Computed values

formula  space group  case  functional  highest spin magnetic moment among all atomic sites [μB]
tetragonal EuHCl  P4/nmm  +1% uniaxial strain along [110]  HSE06  6.817